Calculated properties

Calculations on intermetallic TaRhCu2 (I-4m2, #119) with MS1 yield an average volume per atom of 13 Å3/atom.